Calculated properties

Within HSE06 (relaxed in HSE06), nitrogen incorporated in place of oxygen in an amorphous oxide of In, Ga and Zn in the atomic ratio 2:1:1 (½N2 and ½O2 reservoirs, electron chemical potential at the CBM, O site with Ga/Zn/In bonds of 1.84/1.86/2.14 Å in the defect-free cell) (remark: a learned potential made the glass; not checked against measurements, and a related check on crystals missed; one site in one model; includes a lasting rearrangement of the glass) is found to have a formation energy (charge +1) of 4.78 eV.
Within ωB97M-V//r2SCAN+rVV10, the reaction Zn(OCH3)2* + 2 H* (on O) → Zn vacancy holding 2 H + Zn(OCH3)2(g) at a top Zn atom (originally bonded to 3 O) on unmodified (10-10) surface of B4-type (wurtzite) ZnO (1.34 nm² supercell) (remark: not checked against measurements) is found to have a desorption energy of the etch product of 3.77 eV.